Computed values

Within r2SCAN meta-GGA, hexagonal InTiHfC [#187] is found to have an ε1 at 633 nm of 5.7 and an imaginary part of the dielectric function at 633 nm of 18.